Relaxed structures from a DFT study of Sb on As's site at the As core of the 90° Shockley partial in GaAs (F-43m)

They can include metastable forms and reference structures, such as a clean host or a free molecule. Learned potentials proposed many of the starting structures, and made any amorphous part.

The defect in the dipole's cell (As287Ga288Sb), relaxed in r2SCAN:
576
Lattice="19.6274 -19.6999 0.0151 21.968 19.6999 -0.0305 0 0 16.0337" pbc="T T T"
As 20.431 -16.824 0.011
Ga 22.723 -15.998 0.01
As 15.688 -13.513 0.01
As 22.624 -13.541 0.007
Ga 18.01 -12.699 0.011
As 10.982 -10.246 0.023
As 17.974 -10.241 0.008
Ga 20.293 -9.43 0.005
As 20.325 -6.972 0.005
As 27.191 -7 -0.003
Ga 22.642 -6.152 0.001
Ga 29.493 -6.218 0.016
Ga 8.595 -6.113 0.018
Ga 15.704 -6.136 0
As 29.539 -3.764 0.009
As 8.503 -3.658 0.017
As 22.762 -3.692 -0.001
Ga 3.808 -2.865 0.015
Ga 18.191 -2.867 -0.001
As 18.534 -0.423 -0.001
Ga 1.106 0.417 0.023
As 21.143 2.87 -0.005
Ga 16.643 3.748 -0.002
Ga 23.473 3.708 -0.007
Ga 37.773 3.734 -0.016
As 30.604 6.108 0.03
As 16.712 6.183 0.004
As 23.583 6.163 -0.003
Ga 19.005 6.987 -0.003
Ga 25.912 6.978 0.002
Ga 32.94 6.965 0.002
As 12.132 9.403 -0.016
As 19.024 9.433 0.002
As 25.947 9.438 -0.001
Ga 14.428 10.197 0.023
Ga 21.319 10.265 -0.006
Ga 28.273 10.264 0.011
As 21.279 12.721 -0.008
As 28.246 12.727 -0.005
Ga 16.692 13.443 -0.019
Ga 23.582 13.545 -0.011
As 23.471 16 -0.02
Ga 18.843 16.802 -0.021
As 3.447 -0.415 0.079
Ga 7.909 0.397 0.058
Ga 30.59 3.622 0.082
As 14.402 12.636 0.063
Ga 31.841 -3.038 0.2
Ga 13.889 0.617 0.268
As 32.295 -0.636 0.649
Ga 11.645 0.607 1.301
Sb 34.7 -0.585 1.786
Ga 12.179 -6.046 1.943
As 12.241 -3.566 1.851
Ga 24.325 0.427 1.931
As 10.971 2.928 1.893
Ga 8.702 7.002 1.944
As 16.98 -16.806 2.014
Ga 19.288 -15.982 2.017
As 19.173 -13.529 2.013
As 26.044 -13.511 1.987
Ga 14.476 -12.736 2.017
Ga 21.479 -12.714 2.009
As 14.468 -10.255 2.01
As 21.441 -10.259 2.007
As 28.3 -10.268 1.987
Ga 30.609 -9.525 1.999
Ga 9.817 -9.383 2.031
Ga 16.804 -9.427 2.015
Ga 23.742 -9.435 2.006
As 30.593 -7.1 2.005
As 16.841 -6.96 2.019
As 23.766 -6.983 2.004
As 9.829 -6.893 2.017
Ga 26.07 -6.179 2
Ga 19.178 -6.15 2.011
As 5.023 -3.668 2.027
As 19.305 -3.69 2.015
As 26.157 -3.722 1.998
Ga 35.111 -3.145 2.024
Ga 21.642 -2.858 2
Ga 28.458 -2.937 2.011
Ga 14.685 -2.807 1.978
As 28.745 -0.476 1.956
As 21.971 -0.41 1.983
Ga 17.501 0.411 2.03
Ga 39.266 0.44 1.971
As 4.237 2.87 1.999
As 17.718 2.868 2.003
As 24.638 2.873 1.986
Ga 34.168 3.572 2.01
Ga 6.492 3.749 1.96
Ga 20.02 3.697 2.002
Ga 27.011 3.67 1.996
Ga 13.213 3.817 1.967
As 27.09 6.14 2
As 34.106 6.076 1.996
As 13.271 6.235 2
As 20.129 6.152 2.002
Ga 29.437 6.947 2.04
Ga 15.575 6.98 2.009
Ga 22.436 6.988 2.002
As 15.581 9.416 2.024
As 22.472 9.446 2.001
As 29.464 9.434 2.014
Ga 17.871 10.234 2.007
Ga 24.786 10.273 2.001
As 17.831 12.681 2.007
As 24.76 12.733 1.996
Ga 20.113 13.525 1.997
Ga 27.078 13.571 2.002
As 19.999 15.982 1.985
Ga 22.281 16.819 1.982
As 21.952 19.276 1.986
Ga 32.875 -6.325 2.109
Ga 7.345 -2.791 2.064
As 15.212 -0.399 2.059
Ga 4.648 0.422 2.066
As 31.712 2.765 2.133
As 32.832 -3.9 2.224
As 7.031 -0.338 2.202
Ga 30.985 0.4 2.43
As 11.756 -0.361 3.631
Ga 11.192 -2.749 3.912
As 38.094 -0.421 3.934
Ga 27.626 0.407 3.915
Ga 9.859 3.797 3.922
As 9.846 6.229 3.94
As 20.44 -16.822 4.02
Ga 22.733 -15.995 4.021
As 15.686 -13.522 4.018
As 22.62 -13.545 4.014
Ga 18.01 -12.706 4.016
Ga 24.911 -12.724 4.007
As 10.982 -10.257 4.027
As 17.976 -10.25 4.014
As 24.865 -10.278 4.007
Ga 27.16 -9.482 3.996
Ga 13.306 -9.382 4.006
Ga 20.295 -9.436 4.011
As 20.328 -6.98 4.01
As 27.156 -7.048 4.004
As 13.324 -6.894 3.983
Ga 29.465 -6.339 4.009
Ga 22.64 -6.153 4.006
Ga 15.681 -6.106 4.021
Ga 8.673 -5.997 4.027
As 29.458 -3.922 3.996
As 22.757 -3.698 4.002
As 15.778 -3.64 4.029
As 8.699 -3.491 4.031
Ga 3.783 -2.876 4.019
Ga 25.069 -2.877 3.999
Ga 18.16 -2.848 4.016
As 3.442 -0.422 4.017
As 25.333 -0.423 3.978
Ga 1.126 0.422 3.995
Ga 14.055 0.395 4.045
Ga 20.871 0.421 4.021
Ga 35.749 0.489 4.01
As 28.149 2.829 4.025
As 14.287 2.868 3.955
As 21.156 2.871 4.002
As 35.432 2.911 4.025
As 7.575 2.996 3.988
Ga 16.581 3.681 4
Ga 23.487 3.704 3.994
Ga 37.773 3.726 3.988
As 16.682 6.136 4.01
As 23.597 6.165 3.999
Ga 32.942 6.95 4.009
Ga 12.137 7.011 4.002
Ga 18.981 6.957 4.005
Ga 25.927 6.99 4.001
As 12.128 9.437 4.008
As 19.012 9.409 4.007
As 25.97 9.46 4.001
Ga 14.437 10.187 4.037
Ga 21.307 10.251 4.005
Ga 28.301 10.304 4.01
As 21.27 12.707 4
As 28.306 12.788 4
Ga 16.694 13.454 4.031
Ga 23.571 13.534 3.997
As 23.453 15.988 3.988
Ga 18.848 16.818 3.986
As 36.246 -3.803 4.054
As 18.523 -0.405 4.074
Ga 30.574 3.611 4.129
As 30.599 6.098 4.071
As 14.419 12.616 4.075
Ga 31.669 -3.047 4.233
Ga 8.071 0.607 4.288
As 31.155 -0.637 4.752
Ga 10.31 0.597 5.325
As 28.854 -0.624 5.759
Ga 39.269 0.424 5.942
As 10.942 2.92 5.904
As 16.966 -16.82 6.024
Ga 19.278 -15.992 6.024
As 19.165 -13.537 6.023
As 26.046 -13.506 6.024
Ga 14.512 -12.692 6.023
Ga 21.473 -12.722 6.021
As 21.433 -10.266 6.018
As 28.309 -10.263 6
As 14.486 -10.226 6.008
Ga 30.61 -9.487 6.028
Ga 9.818 -9.388 6.03
Ga 16.819 -9.418 6.016
Ga 23.735 -9.444 6.009
As 30.603 -7.056 6.036
As 16.855 -6.96 6.01
As 23.755 -6.994 6.012
As 9.828 -6.898 6.029
Ga 26.059 -6.205 6.01
Ga 19.188 -6.15 6.013
Ga 12.175 -6.048 6.008
As 26.127 -3.758 6.009
As 4.998 -3.698 6.015
As 19.315 -3.695 6.008
As 12.229 -3.563 6.005
Ga 28.425 -3.028 5.982
Ga 21.65 -2.864 6.009
Ga 35.081 -2.95 6.024
Ga 7.305 -2.81 6.014
As 34.784 -0.48 5.977
As 21.981 -0.417 6.018
Ga 24.295 0.44 6
As 4.235 2.877 6.013
As 17.697 2.864 6.01
As 24.62 2.884 6.008
Ga 13.233 3.709 5.969
Ga 20.014 3.686 6.003
Ga 26.976 3.702 6
Ga 6.5 3.754 6.018
As 20.124 6.145 6.008
As 13.258 6.158 5.99
As 27.078 6.162 6.013
As 34.154 6.172 6.02
Ga 8.71 6.998 5.962
Ga 15.555 6.954 6.016
Ga 22.434 6.976 6.003
Ga 29.422 6.976 6.047
As 15.575 9.395 6.037
As 22.469 9.435 6.006
As 29.457 9.453 6.022
Ga 17.871 10.208 6.016
Ga 24.783 10.258 6.005
As 17.845 12.651 6.021
As 24.75 12.717 5.999
Ga 20.117 13.528 6.005
Ga 27.066 13.549 5.997
As 20.005 15.987 5.994
Ga 22.288 16.825 5.993
As 21.986 19.286 5.973
Ga 32.899 -6.293 6.088
Ga 14.64 -2.779 6.056
As 6.75 -0.401 6.094
Ga 4.47 0.413 6.055
Ga 17.324 0.419 6.07
Ga 34.235 3.715 6.057
As 32.865 -3.856 6.166
As 14.932 -0.331 6.196
As 31.913 2.829 6.15
Ga 32.548 0.444 6.453
As 10.2 -0.388 7.635
Ga 10.815 -2.773 7.912
As 25.502 -0.42 7.935
Ga 27.894 0.419 7.891
Ga 35.931 0.392 7.919
Ga 9.875 3.768 7.924
As 20.436 -16.824 8.03
Ga 22.727 -15.996 8.028
As 15.682 -13.526 8.03
As 22.626 -13.538 8.024
Ga 18.005 -12.705 8.029
Ga 24.909 -12.68 8.016
As 10.979 -10.241 8.041
As 17.971 -10.246 8.025
As 24.88 -10.237 8.015
Ga 13.315 -9.408 8.016
Ga 20.292 -9.432 8.022
Ga 27.184 -9.44 8.004
As 20.325 -6.974 8.022
As 27.201 -6.992 8.015
As 13.355 -6.937 7.991
Ga 22.642 -6.152 8.018
Ga 29.505 -6.204 8.033
Ga 8.595 -6.112 8.033
Ga 15.704 -6.136 8.017
As 36.229 -3.797 8.011
As 8.503 -3.657 8.033
As 15.831 -3.681 8.011
As 22.763 -3.692 8.016
As 29.56 -3.746 8.026
Ga 3.811 -2.865 8.033
Ga 18.189 -2.867 8.017
Ga 25.082 -2.863 8.007
As 18.532 -0.423 8.017
As 38.229 -0.433 7.973
Ga 1.113 0.417 8.044
Ga 20.851 0.422 8.001
As 35.448 2.832 8.03
As 7.631 2.878 7.998
As 21.143 2.87 8.011
As 28.185 2.858 7.98
As 14.361 2.998 8.006
Ga 16.643 3.748 8.015
Ga 23.472 3.709 8.009
Ga 37.76 3.717 8.01
As 30.602 6.111 8.047
As 9.842 6.202 7.96
As 16.712 6.183 8.021
As 23.583 6.164 8.013
Ga 12.14 6.976 7.991
Ga 19.006 6.985 8.016
Ga 25.912 6.978 8.018
Ga 32.936 6.973 8.022
As 12.134 9.407 8.002
As 19.026 9.431 8.023
As 25.948 9.439 8.015
Ga 14.43 10.201 8.04
Ga 21.321 10.264 8.011
Ga 28.273 10.264 8.026
As 21.281 12.719 8.009
As 28.246 12.728 8.01
Ga 16.688 13.46 8.01
Ga 23.584 13.544 8.006
As 23.473 15.999 7.998
Ga 18.849 16.801 8.001
As 3.452 -0.414 8.097
Ga 7.911 0.397 8.073
Ga 30.587 3.624 8.099
As 14.404 12.641 8.081
Ga 31.869 -3.017 8.227
Ga 13.889 0.617 8.285
As 32.423 -0.626 8.737
Ga 11.645 0.607 9.318
As 34.711 -0.619 9.774
As 12.241 -3.564 9.868
Ga 24.325 0.427 9.947
As 10.971 2.929 9.91
As 16.986 -16.814 10.031
Ga 19.291 -15.982 10.034
As 19.173 -13.53 10.03
As 26.048 -13.507 10.004
Ga 14.473 -12.737 10.034
Ga 21.479 -12.714 10.026
As 14.467 -10.256 10.027
As 21.441 -10.259 10.023
As 28.307 -10.261 10.004
Ga 30.616 -9.513 10.016
Ga 9.815 -9.378 10.047
Ga 16.803 -9.429 10.031
Ga 23.743 -9.434 10.022
As 30.605 -7.085 10.022
As 16.841 -6.961 10.035
As 23.769 -6.981 10.02
As 9.828 -6.889 10.034
Ga 19.178 -6.15 10.028
Ga 26.073 -6.176 10.016
Ga 12.178 -6.045 9.96
As 5.026 -3.669 10.044
As 19.305 -3.691 10.032
As 26.164 -3.718 10.012
Ga 35.104 -3.038 10.03
Ga 21.642 -2.857 10.016
Ga 28.467 -2.933 10.025
Ga 14.684 -2.807 9.995
As 28.781 -0.474 9.958
As 21.971 -0.409 9.999
Ga 17.5 0.411 10.047
Ga 39.276 0.432 9.994
As 4.242 2.872 10.016
As 17.718 2.867 10.02
As 24.637 2.874 10.002
Ga 34.155 3.583 10.028
Ga 20.021 3.696 10.019
Ga 27.009 3.672 10.012
Ga 6.496 3.752 9.976
Ga 13.213 3.817 9.984
As 20.131 6.149 10.019
As 27.089 6.141 10.016
As 34.1 6.084 10.014
As 13.272 6.236 10.016
Ga 8.706 7.007 9.96
Ga 15.575 6.981 10.025
Ga 22.436 6.987 10.019
As 15.582 9.417 10.04
As 22.473 9.445 10.018
As 29.462 9.437 10.031
Ga 17.871 10.237 10.025
Ga 24.787 10.272 10.018
As 17.832 12.685 10.026
As 24.762 12.733 10.013
Ga 20.116 13.524 10.015
Ga 27.08 13.571 10.018
As 20.004 15.978 10.005
Ga 22.284 16.817 10
As 21.961 19.274 10.005
Ga 32.889 -6.308 10.128
Ga 7.346 -2.791 10.081
As 15.211 -0.399 10.076
Ga 4.656 0.424 10.082
Ga 29.435 6.95 10.056
As 32.853 -3.877 10.249
As 7.036 -0.338 10.219
As 31.707 2.776 10.151
Ga 31.023 0.401 10.457
As 11.756 -0.361 11.649
Ga 11.192 -2.748 11.93
As 38.072 -0.426 11.934
Ga 27.643 0.405 11.918
Ga 35.683 0.419 11.893
Ga 9.86 3.798 11.939
As 20.444 -16.822 12.035
Ga 22.736 -15.994 12.038
As 15.678 -13.537 12.032
As 22.621 -13.544 12.031
Ga 18.003 -12.714 12.032
Ga 24.912 -12.723 12.023
As 10.98 -10.251 12.042
As 17.973 -10.256 12.03
As 24.866 -10.277 12.023
Ga 27.161 -9.482 12.013
Ga 13.305 -9.38 12.022
Ga 20.292 -9.439 12.027
As 20.327 -6.982 12.026
As 27.157 -7.047 12.02
As 13.324 -6.893 12
Ga 29.466 -6.338 12.025
Ga 22.64 -6.154 12.022
Ga 15.681 -6.105 12.037
Ga 8.673 -5.997 12.046
As 29.457 -3.922 12.013
As 22.758 -3.698 12.017
As 15.778 -3.64 12.046
As 8.7 -3.491 12.049
Ga 3.786 -2.877 12.036
Ga 25.071 -2.876 12.012
Ga 18.161 -2.848 12.033
As 3.451 -0.422 12.032
As 25.344 -0.422 11.988
Ga 1.138 0.423 12.009
Ga 20.871 0.42 12.037
As 28.149 2.83 12.039
As 14.286 2.868 11.972
As 21.156 2.871 12.019
As 35.418 2.864 12.012
As 7.576 2.996 12.006
Ga 16.581 3.681 12.017
Ga 23.487 3.704 12.011
Ga 37.757 3.705 11.995
As 16.682 6.136 12.027
As 9.848 6.23 11.957
As 23.597 6.165 12.017
Ga 12.138 7.013 12.018
Ga 18.982 6.956 12.021
Ga 25.927 6.99 12.018
Ga 32.938 6.959 12.023
As 12.129 9.44 12.024
As 19.014 9.407 12.021
As 25.97 9.459 12.018
Ga 21.309 10.25 12.022
Ga 28.301 10.305 12.027
As 21.272 12.706 12.017
As 28.306 12.788 12.017
Ga 16.687 13.479 12.037
Ga 23.573 13.532 12.014
As 23.457 15.986 12.005
Ga 18.848 16.821 12
As 36.234 -3.768 12.056
As 18.524 -0.406 12.09
Ga 14.054 0.395 12.063
Ga 30.568 3.619 12.143
As 30.596 6.105 12.087
Ga 14.439 10.189 12.053
As 14.421 12.619 12.092
Ga 31.667 -3.048 12.249
Ga 8.072 0.607 12.306
As 31.145 -0.642 12.759
Ga 10.31 0.598 13.344
As 28.849 -0.626 13.775
As 34.762 -0.475 13.931
Ga 39.272 0.424 13.936
As 10.942 2.921 13.921
As 16.965 -16.82 14.031
Ga 19.278 -15.993 14.036
As 19.164 -13.537 14.039
As 26.045 -13.506 14.041
Ga 14.512 -12.692 14.035
Ga 21.473 -12.722 14.036
As 21.432 -10.267 14.034
As 28.308 -10.264 14.017
As 14.486 -10.226 14.022
Ga 30.609 -9.489 14.044
Ga 9.818 -9.387 14.048
Ga 16.819 -9.418 14.032
Ga 23.733 -9.445 14.025
As 16.855 -6.96 14.026
As 23.753 -6.995 14.028
As 9.828 -6.897 14.047
Ga 26.057 -6.206 14.025
Ga 19.189 -6.15 14.029
Ga 12.175 -6.048 14.025
As 26.122 -3.759 14.024
As 4.999 -3.699 14.033
As 19.316 -3.695 14.024
As 12.229 -3.562 14.022
Ga 28.42 -3.032 13.997
Ga 21.651 -2.864 14.024
Ga 35.073 -2.943 14.043
Ga 7.306 -2.81 14.031
As 21.985 -0.418 14.032
Ga 24.301 0.439 14.011
As 4.235 2.876 14.031
As 17.697 2.864 14.027
As 24.621 2.883 14.024
Ga 13.233 3.709 13.985
Ga 20.014 3.685 14.02
Ga 26.977 3.7 14.017
Ga 34.233 3.714 14.043
Ga 6.5 3.753 14.035
As 20.124 6.144 14.025
As 13.258 6.158 14.006
As 27.078 6.161 14.03
As 34.153 6.172 14.024
Ga 8.71 6.997 13.978
Ga 15.555 6.953 14.032
Ga 22.434 6.976 14.021
As 22.469 9.434 14.024
As 29.457 9.453 14.04
Ga 17.87 10.21 14.024
Ga 24.784 10.258 14.022
As 17.844 12.653 14.02
As 24.751 12.717 14.017
Ga 20.116 13.529 14.019
Ga 27.066 13.548 14.015
As 20.004 15.988 14.007
Ga 22.288 16.826 14.007
As 21.99 19.286 13.976
As 30.601 -7.059 14.053
Ga 32.896 -6.296 14.105
Ga 14.641 -2.779 14.072
As 6.75 -0.401 14.112
Ga 4.471 0.413 14.073
Ga 17.325 0.419 14.087
Ga 29.421 6.977 14.065
As 15.575 9.395 14.053
As 32.861 -3.861 14.182
As 14.932 -0.33 14.213
As 31.91 2.836 14.159
Ga 32.527 0.449 14.442
As 10.199 -0.388 15.653
Ga 35.972 0.454 15.814
Ga 10.814 -2.774 15.93
Ga 27.889 0.419 15.91
Ga 9.874 3.767 15.941
Ga 24.906 -12.684 16.032
As 24.875 -10.241 16.032
Ga 13.316 -9.41 16.032
Ga 27.179 -9.447 16.02
As 13.355 -6.938 16.007
As 36.232 -3.82 16.015
As 15.832 -3.681 16.028
Ga 25.08 -2.865 16.024
As 25.499 -0.422 15.951
As 38.242 -0.426 15.965
Ga 20.853 0.422 16.016
As 7.63 2.877 16.015
As 28.188 2.857 15.998
As 35.459 2.869 16.015
As 14.361 2.998 16.023
As 9.841 6.2 15.977
Ga 12.139 6.973 16.007
